Computed values

| Crystal | Space group | Case | Method | Remark | Result |
|---|---|---|---|---|---|
| an extra In atom in organosilicate glass (SiCOH) with two methyl groups to three Si | - | charge +1, mean over cells | DD-PBE0 on r²SCAN geometries | not checked against measurements; the glass is a bond-switching model | ΔE‡ for 10 Å migration from the lowest-energy site 0.78 eV |
| amorphous Si2N2O surface carrying 1.7 × 10¹⁴ NH2, 3.4 × 10¹⁴ OH and 3.4 × 10¹⁴ NH per cm² | - | band of the Si-N stretch of NH2 bonded to Si (mixed with the motion of the slab's own bonds; antisymmetric Si-N stretch of NH bonded to two Si; 3 modes per cell), 1.2 nm² cell | PBEsol | not checked against measurements; one small patch, and a learned potential made the glass | out-of-plane IR intensity per cell 53 km/mol |
| otherwise hydrogen-covered silicon (110) surface | - | reaction Si2H6(g) → SiH3* + SiH3* (dissociative adsorption) at two bonded surface atoms (bare Ge and bare Ge), 1.25 nm² cell | r²SCAN+rVV10 | - | zero-point vibrational energy (ZPVE) correction to the barrier height, measured from the adsorbed state -0.04 eV; ZPE(TS) − ZPE(separated reactants) -0.02 eV; ZPE correction to the adsorption energy of the unreacted adsorbed state 0.02 eV; zero-point vibrational energy (ZPVE) correction to the reaction energy of the product relative to the separated reactants 0.07 eV |
| gaseous Pd(PMe3) | - | name: (trimethylphosphine)palladium | binary-encounter-Bethe (BEB) theory on Hartree-Fock orbitals with an ωB97M-V threshold | not checked against measurements; Hartree-Fock's electronic state may differ from DFT's | Maxwellian electron-impact ionization rate coefficient at Te = 2 eV 1.3e-15 m³/s; Maxwellian electron-impact ionization rate coefficient at Te = 3 eV 7.1e-15 m³/s; Maxwellian electron-impact ionization rate coefficient at Te = 5 eV 3.5e-14 m³/s; Maxwellian electron-impact ionization rate coefficient at Te = 10 eV 1.5e-13 m³/s |
| oxygen vacancy in amorphous In–Ga–O (In:Ga = 1:1) | - | 180-atom sample no. 3, Fermi level at the conduction band minimum, against ½O2 | HISS | a learned potential made the glass; not checked against measurements | min. E_f over sites (charge state 0) 2.86 eV |
| cubic GaLiMg2 | Fm-3m, No. 225 | - | r²SCAN + Boltzmann transport with electron-phonon scattering | this method missed its lab check on Hall coefficients for a constant mean free path | weak-field ordinary Hall coefficient at 295 K 7.99 ×10⁻¹⁰ m³/C; phonon-limited Hall mobility μH at 295 K 31 cm2/V·s |
| amorphous Al2O3 with 7.2 OH/nm² | - | reaction [C4H10O3P]* + Mo(cht)(CO)3 → [C4H10O3P]Mo(cht)(CO)2* + CO (Mo(cht)(CO)3 = tricarbonyl(cycloheptatriene)molybdenum) at a full inhibitor layer of butylphosphonic acid (bound by BuPO3H2 + OH* → PC4H10O3* + H2O; 5.4 per nm²), less one molecule per cell,, 1.11 nm² cell | r²SCAN+rVV10 | an unconfirmed saddle; one patch of a glass that a learned potential made; the reference layer relaxed to a lower form; the slab has a lower form | net Bader charge of the reacting O atom at the TS -1.41 e; net Bader charge of the reacting Mo atom at the TS 1.37 e; net Bader charge of the reacting C atom at the TS 1.03 e |
| Ta at the Σ3 (112)[1-10] symmetric tilt grain boundary in fcc Cu | - | one solute atom per 0.63 nm² | PBEsol | the same calculation in r2SCAN missed its lab check | E_seg at the most favorable segregation site, relative to a substitutional site in bulk Cu (negative if bound) -0.31 eV |
| amorphous In-Ga-Zn-O (In:Ga:Zn = 1:3:2) | - | Ga atom (with a share of the trapped electrons; neighbours O at 1.83, 1.88 and 1.95 Å; nearest metal Ga at 2.87 Å; 1.61 Å from the defect) at an O vacancy (charge 0; the missing O was bonded to 2 Ga and 1 Zn; nearest metals Ga at 1.6 Å, Ga at 1.7 Å, Zn at 1.8 Å, Ga at 3.7 Å and Zn at 3.9 Å) | LAK ΔSCF on r²SCAN geometries | not checked against measurements; a learned potential made the glass | Ga 2p XPS binding energy shift vs. the mean over Ga atoms in the defect-free film -0.39 eV |
| RhSi | Pnma | off-center N on Rh's site | r²SCAN + defect scattering theory | not checked against measurements; only the initial slope, as a whole at.% may add far less; may depend on the cell's size | Tr(Δρ0)/(3c) (c → 0) 219 μΩ cm per at.%; Δρ0,a/c in the dilute limit 471 μΩ cm per at.%; Δρ0,b/c in the dilute limit 46.1 μΩ cm per at.%; out-of-plane (c-axis) residual resistivity per at.%, dilute limit 141 μΩ cm per at.% |
| porous low-k organosilicate glass (SiCOH) with two methyl groups per three Si atoms (simulated as Si27C18O45H54) | - | reaction Si-O + H2O → Si-OH + H-O of one molecule with one Si-O bond, at one 1.63 Å bond picked as typical, with the attacked Si bonded to 3 O and 1 C, and the leaving O to 2 Si at an angle of 133° to the bond | r²SCAN on r²SCAN+rVV10 geometries | the same calculation in r2SCAN+rVV10 missed its lab check on reaction energies; the glass is a bond-switching model | energy of the product minus that of the free molecule plus the empty glass 0.10 eV |
| monoclinic (P21/c) ZrO2 with Ge on 6.25% of the cation sites | - | clamped to the polar phase's (001) plane at +3% biaxial strain, in its own lowest orientation, one quasi-random Zr30Ge2O64 cell | PBEsol | not checked against measurements | shortest axis of the pseudocubic unit cell 5.077 Å; intermediate-length cell edge in the pseudocubic setting 5.184 Å; long-axis lattice parameter of the pseudocubic cell 5.437 Å |